Relaxed structures from a DFT study of Na on Zn's site next to interstitial Li in ZnO (P63mc)

They can include metastable forms and reference structures, such as a clean host or a free molecule. Learned potentials proposed many of the starting structures, and made any amorphous part.

A periodic cell (LiNaO70Zn69), relaxed in HSE06:
141
Lattice="0 11.2562 -5.221 8.1234 -8.4421 -5.221 -8.1234 -8.4421 -5.221" pbc="T T T"
O -0.056 -9.335 -13.682
O 0.022 -3.758 -13.695
Zn -1.606 -4.687 -13.097
Zn -3.248 -1.864 -13.077
Zn 3.249 -1.885 -13.095
Zn -0.021 -7.473 -13.044
Zn 1.623 -4.72 -13.042
Zn 0 -1.894 -13.039
O 0.017 -13.112 -11.094
O -1.624 -10.317 -11.076
O -3.233 -7.505 -11.105
O 0.004 -7.508 -11.062
O 3.249 -7.531 -11.089
O -1.568 -4.718 -11.11
O 1.631 -4.711 -11.059
O -3.262 -1.864 -11.082
O -0.008 -1.888 -11.055
O 3.249 -1.883 -11.083
O -1.624 0.93 -11.071
O -4.875 0.981 -11.093
O 1.608 -10.307 -11.025
O 1.626 0.95 -11.05
O 4.871 0.95 -11.05
Zn 0.017 -14.986 -10.465
Zn -1.615 -12.195 -10.461
Zn -3.148 -3.775 -10.537
Zn 3.249 -3.751 -10.454
Zn -4.875 -0.863 -10.527
Zn 1.631 -0.94 -10.466
Zn 4.867 -0.94 -10.467
Zn -0.006 1.886 -10.46
Zn 6.504 1.886 -10.46
Zn 1.621 -12.192 -10.383
Zn -0.026 -9.371 -10.41
Zn -1.627 -6.581 -10.442
Zn 1.634 -6.583 -10.441
Zn 0.026 -3.76 -10.433
Zn -1.625 -0.94 -10.441
Zn -6.515 1.886 -10.448
Zn -3.235 1.886 -10.448
Zn 3.249 1.888 -10.432
Li -4.875 -2.908 -9.008
O -4.875 -6.842 -8.553
O -6.533 -3.617 -8.551
O -3.217 -3.617 -8.551
O -1.611 -12.216 -8.472
O -3.215 -9.438 -8.476
O 1.626 -6.568 -8.456
O 4.872 -6.568 -8.456
O -1.641 -6.542 -8.458
O 0 -3.752 -8.454
O 3.249 -3.755 -8.461
O 6.498 -3.752 -8.454
O -4.875 -1.044 -8.49
O -1.57 -0.893 -8.46
O 1.636 -0.935 -8.478
O 4.861 -0.935 -8.478
O -6.49 1.842 -8.461
O -3.259 1.842 -8.461
O 0.002 1.887 -8.478
O 6.495 1.887 -8.479
O -1.648 4.685 -8.474
O 1.601 -12.174 -8.393
O -0.003 -9.361 -8.434
O 3.249 -9.371 -8.44
O 3.249 1.894 -8.449
O -4.875 4.649 -8.401
O 1.623 4.692 -8.447
O 4.874 4.692 -8.447
Zn -4.875 -10.299 -7.873
Zn -1.675 -4.646 -7.864
Zn -4.875 0.881 -7.852
Zn 1.622 0.94 -7.859
Zn 4.875 0.94 -7.859
Zn -0.02 3.756 -7.876
Zn 1.622 6.578 -7.856
Zn -1.606 -10.348 -7.834
Zn 1.623 -10.3 -7.811
Zn 4.875 -10.3 -7.811
Zn -3.242 -7.559 -7.848
Zn -0.015 -7.476 -7.828
Zn 3.249 -7.496 -7.82
Zn 1.624 -4.691 -7.835
Zn 4.874 -4.691 -7.835
Zn 0.032 -1.875 -7.839
Zn 3.249 -1.877 -7.845
Zn 6.466 -1.875 -7.839
Zn -1.605 0.969 -7.823
Zn -3.249 3.722 -7.821
Zn 3.249 3.76 -7.814
Zn -1.626 6.548 -7.818
Na -4.875 -4.899 -7.683
Zn -6.632 -1.813 -7.749
Zn -3.118 -1.813 -7.75
O -6.5 -7.507 -5.853
O -3.25 -7.507 -5.853
O -1.643 -4.67 -5.873
O -0.002 -1.875 -5.855
O 3.249 -1.871 -5.859
O 1.607 0.938 -5.884
O -0.058 3.724 -5.889
O 1.635 6.578 -5.861
O -0.002 9.373 -5.85
O -0.007 -7.487 -5.843
O 3.249 -7.493 -5.837
O 6.504 -7.487 -5.843
O 1.623 -4.687 -5.847
O 4.874 -4.687 -5.847
O -3.234 -1.865 -5.805
O -1.63 0.934 -5.842
O -3.257 3.731 -5.838
O 3.249 3.788 -5.811
O -1.618 6.554 -5.834
O -4.875 -4.7 -5.542
Zn 1.522 4.667 -5.316
Zn -4.875 -6.595 -5.167
Zn 1.622 -6.559 -5.218
Zn 4.875 -6.559 -5.218
Zn -1.643 -6.544 -5.244
Zn -0.011 -3.753 -5.24
Zn -3.247 -3.75 -5.162
Zn 3.249 -3.743 -5.234
Zn -4.875 -0.946 -5.196
Zn -1.601 -0.929 -5.189
Zn 1.626 -0.928 -5.234
Zn 4.871 -0.928 -5.234
Zn -3.26 1.859 -5.22
Zn 0.001 1.861 -5.221
Zn 3.249 1.862 -5.236
Zn -1.652 4.682 -5.212
Zn -0.001 7.502 -5.22
O -0.015 -3.774 -3.251
O 1.589 -0.996 -3.255
O -3.227 -3.732 -3.172
O 3.249 -3.749 -3.244
O -1.623 -0.919 -3.213
O 0.015 1.9 -3.237
Zn -0.02 -1.906 -2.613
Zn 1.616 0.884 -2.627
Zn -1.612 0.966 -2.607
Zn 0.049 3.796 -2.643

A periodic cell (LiNaO70Zn69), relaxed in DD-r2SCAN (23.1% exact exchange):
141
Lattice="0 11.1744 -5.1763 8.0644 -8.3808 -5.1763 -8.0644 -8.3808 -5.1763" pbc="T T T"
O -0.054 -9.269 -13.561
O 0.024 -3.731 -13.577
Zn -1.592 -4.654 -12.988
Zn 3.225 -1.873 -12.988
Zn -3.225 -1.849 -12.963
Zn -0.02 -7.421 -12.932
Zn 1.612 -4.689 -12.93
Zn 0 -1.882 -12.926
O 0.016 -13.016 -10.997
O -1.613 -10.241 -10.979
O 0.006 -7.456 -10.965
O 3.225 -7.479 -10.993
O -3.21 -7.447 -11.009
O -1.55 -4.688 -11.016
O 1.621 -4.679 -10.963
O -3.241 -1.853 -10.983
O -0.009 -1.876 -10.958
O 3.225 -1.871 -10.99
O -1.612 0.921 -10.974
O 1.615 0.942 -10.952
O 4.836 0.942 -10.951
O -4.839 0.979 -10.999
O 1.597 -10.232 -10.927
Zn -3.117 -3.752 -10.451
Zn 0.017 -14.875 -10.376
Zn -1.605 -12.106 -10.371
Zn -1.613 -6.535 -10.352
Zn 1.624 -6.538 -10.351
Zn 3.225 -3.724 -10.365
Zn -4.839 -0.851 -10.438
Zn 1.619 -0.935 -10.379
Zn 4.832 -0.935 -10.379
Zn -6.469 1.873 -10.359
Zn -3.209 1.873 -10.359
Zn -0.007 1.871 -10.372
Zn 6.458 1.871 -10.372
Zn 1.608 -12.102 -10.294
Zn -0.026 -9.304 -10.32
Zn 0.029 -3.735 -10.342
Zn -1.614 -0.936 -10.35
Zn 3.225 1.874 -10.341
Li -4.839 -2.893 -8.96
O -4.839 -6.793 -8.479
O -6.486 -3.593 -8.479
O -3.192 -3.593 -8.479
O -1.599 -12.129 -8.397
O -3.189 -9.368 -8.402
O -0.002 -9.292 -8.358
O 3.225 -9.302 -8.363
O -1.627 -6.495 -8.383
O 1.615 -6.52 -8.381
O 4.836 -6.52 -8.381
O 0 -3.726 -8.378
O 3.225 -3.729 -8.387
O 6.45 -3.726 -8.378
O -4.839 -1.037 -8.418
O -1.56 -0.889 -8.385
O 1.625 -0.929 -8.405
O 4.826 -0.929 -8.405
O -6.443 1.826 -8.387
O -3.236 1.826 -8.387
O 0.002 1.871 -8.406
O 3.225 1.882 -8.373
O 6.449 1.871 -8.406
O -1.638 4.65 -8.401
O 1.611 4.659 -8.369
O 4.84 4.658 -8.369
O 1.589 -12.085 -8.318
O -4.839 4.612 -8.329
Zn -1.593 -10.275 -7.767
Zn -4.839 -10.219 -7.807
Zn -3.215 -7.502 -7.781
Zn -0.013 -7.422 -7.76
Zn 1.612 -4.658 -7.766
Zn 4.838 -4.658 -7.766
Zn -1.663 -4.613 -7.796
Zn 0.031 -1.862 -7.772
Zn 3.225 -1.864 -7.778
Zn 6.42 -1.862 -7.772
Zn -4.839 0.87 -7.786
Zn 1.61 0.932 -7.794
Zn 4.84 0.932 -7.794
Zn -1.594 0.96 -7.756
Zn -3.226 3.692 -7.754
Zn -0.022 3.727 -7.812
Zn 1.611 6.531 -7.787
Zn 1.611 -10.225 -7.743
Zn 4.839 -10.225 -7.743
Zn 3.225 -7.441 -7.75
Zn -6.578 -1.801 -7.683
Zn -3.101 -1.801 -7.683
Zn 3.225 3.734 -7.744
Zn -1.614 6.498 -7.75
Na -4.839 -4.858 -7.62
O -6.454 -7.453 -5.802
O -3.225 -7.453 -5.802
O -0.006 -7.433 -5.789
O 3.225 -7.438 -5.782
O 6.457 -7.432 -5.789
O 1.613 -4.653 -5.793
O 4.838 -4.653 -5.793
O -1.629 -4.635 -5.821
O -3.211 -1.852 -5.751
O -0.001 -1.861 -5.803
O 3.225 -1.856 -5.807
O -1.619 0.925 -5.789
O 1.596 0.934 -5.833
O -3.235 3.702 -5.786
O -0.064 3.693 -5.84
O 3.225 3.767 -5.756
O -1.605 6.505 -5.781
O 1.627 6.528 -5.806
O -0.002 9.302 -5.798
O -4.839 -4.665 -5.491
Zn 1.503 4.629 -5.275
Zn -1.63 -6.494 -5.199
Zn 1.611 -6.512 -5.17
Zn 4.84 -6.512 -5.17
Zn -0.009 -3.725 -5.195
Zn 3.225 -3.714 -5.187
Zn 1.615 -0.918 -5.19
Zn 4.836 -0.918 -5.19
Zn -3.238 1.843 -5.174
Zn -0.001 1.845 -5.176
Zn 3.225 1.854 -5.194
Zn -1.643 4.646 -5.166
Zn 0 7.445 -5.173
Zn -4.839 -6.55 -5.127
Zn -3.221 -3.721 -5.118
Zn -4.839 -0.941 -5.149
Zn -1.588 -0.923 -5.144
O -0.015 -3.748 -3.221
O 3.225 -3.719 -3.212
O 1.575 -0.988 -3.226
O -1.612 -0.911 -3.182
O 0.013 1.886 -3.207
O -3.203 -3.704 -3.142
Zn -0.021 -1.894 -2.591
Zn 1.601 0.879 -2.604
Zn -1.601 0.959 -2.583
Zn 0.05 3.768 -2.62

A periodic cell (LiNaO70Zn69), relaxed in r2SCAN:
141
Lattice="0 11.2083 -5.2113 8.0889 -8.4062 -5.2113 -8.0889 -8.4062 -5.2113" pbc="T T T"
O -0.057 -9.296 -13.657
O 0.026 -3.743 -13.673
Zn -1.597 -4.668 -13.075
Zn 3.235 -1.879 -13.072
Zn -0.02 -7.441 -13.015
Zn 1.617 -4.704 -13.014
Zn -3.235 -1.855 -13.046
Zn 0.001 -1.889 -13.01
O 0.016 -13.055 -11.076
O -1.618 -10.273 -11.056
O -3.22 -7.47 -11.087
O 3.235 -7.502 -11.071
O -1.55 -4.705 -11.095
O -3.252 -1.858 -11.058
O 3.235 -1.877 -11.068
O -1.617 0.923 -11.052
O -4.854 0.989 -11.079
O 1.602 -10.264 -11.004
O 0.006 -7.479 -11.042
O 1.627 -4.694 -11.04
O -0.009 -1.882 -11.035
O 1.62 0.945 -11.028
O 4.85 0.945 -11.028
Zn -3.119 -3.766 -10.519
Zn -4.854 -0.845 -10.507
Zn 0.016 -14.919 -10.444
Zn -1.61 -12.143 -10.438
Zn 1.612 -12.14 -10.361
Zn -0.026 -9.333 -10.386
Zn -1.618 -6.558 -10.418
Zn 1.63 -6.558 -10.417
Zn 0.032 -3.746 -10.408
Zn 3.235 -3.735 -10.431
Zn -1.62 -0.939 -10.417
Zn 1.624 -0.938 -10.446
Zn 4.846 -0.938 -10.446
Zn -6.491 1.88 -10.425
Zn -3.217 1.88 -10.426
Zn -0.007 1.876 -10.44
Zn 3.235 1.881 -10.407
Zn 6.477 1.876 -10.44
Li -4.854 -2.893 -9.034
O -1.604 -12.168 -8.457
O -3.197 -9.399 -8.463
O -4.854 -6.819 -8.541
O -6.506 -3.604 -8.539
O -3.201 -3.604 -8.539
O -4.854 -1.038 -8.478
O 1.63 -0.932 -8.465
O 4.84 -0.932 -8.465
O 0.002 1.877 -8.466
O 6.468 1.877 -8.466
O -1.645 4.664 -8.462
O 1.594 -12.122 -8.377
O -0.002 -9.32 -8.418
O 3.235 -9.33 -8.424
O -1.632 -6.513 -8.442
O 1.62 -6.54 -8.441
O 4.85 -6.54 -8.441
O 0.001 -3.738 -8.437
O 3.235 -3.74 -8.447
O 6.469 -3.738 -8.437
O -1.562 -0.89 -8.446
O -6.462 1.832 -8.447
O -3.246 1.832 -8.447
O 3.235 1.889 -8.431
O -4.854 4.627 -8.387
O 1.616 4.673 -8.429
O 4.854 4.673 -8.428
Zn -4.854 -10.249 -7.86
Zn -0.022 3.739 -7.864
Zn -1.595 -10.308 -7.817
Zn 1.617 -10.255 -7.792
Zn 4.853 -10.255 -7.792
Zn -3.224 -7.527 -7.831
Zn 3.235 -7.464 -7.799
Zn -0.014 -7.443 -7.809
Zn 1.618 -4.672 -7.815
Zn 4.852 -4.672 -7.815
Zn -1.671 -4.625 -7.847
Zn 0.032 -1.869 -7.821
Zn 3.235 -1.87 -7.827
Zn 6.438 -1.869 -7.821
Zn -4.854 0.87 -7.837
Zn 1.615 0.935 -7.844
Zn 4.855 0.935 -7.844
Zn -1.599 0.965 -7.804
Zn -3.236 3.702 -7.803
Zn 3.235 3.745 -7.79
Zn -1.62 6.517 -7.799
Zn 1.616 6.551 -7.835
Na -4.853 -4.877 -7.666
Zn -6.602 -1.806 -7.731
Zn -3.106 -1.805 -7.731
O -1.634 -4.649 -5.864
O 1.601 0.937 -5.876
O -0.069 3.701 -5.884
O -6.473 -7.474 -5.846
O -3.234 -7.474 -5.846
O -0.006 -7.455 -5.831
O 3.235 -7.461 -5.824
O 6.476 -7.455 -5.831
O 1.618 -4.667 -5.835
O 4.852 -4.667 -5.835
O -3.221 -1.858 -5.793
O -0.001 -1.867 -5.845
O 3.235 -1.861 -5.849
O -1.625 0.927 -5.831
O -3.246 3.712 -5.829
O 3.235 3.779 -5.794
O -1.61 6.524 -5.823
O 1.633 6.548 -5.847
O -0.002 9.33 -5.841
O -4.853 -4.68 -5.528
Zn 1.501 4.641 -5.308
Zn -4.854 -6.572 -5.157
Zn -1.635 -6.513 -5.232
Zn 1.616 -6.531 -5.201
Zn 4.854 -6.531 -5.201
Zn -0.009 -3.737 -5.227
Zn 3.235 -3.725 -5.219
Zn -4.854 -0.943 -5.182
Zn -1.592 -0.927 -5.175
Zn 1.62 -0.921 -5.222
Zn 4.85 -0.921 -5.222
Zn -3.248 1.848 -5.206
Zn -0.001 1.849 -5.206
Zn 3.235 1.861 -5.227
Zn -1.651 4.661 -5.197
Zn 0.001 7.467 -5.206
Zn -3.23 -3.733 -5.15
O 1.578 -0.993 -3.252
O -0.015 -3.761 -3.246
O -3.212 -3.715 -3.165
O 3.235 -3.731 -3.237
O -1.617 -0.914 -3.206
O 0.013 1.893 -3.231
Zn -0.023 -1.902 -2.605
Zn 1.605 0.879 -2.62
Zn -1.605 0.963 -2.598
Zn 0.052 3.782 -2.636
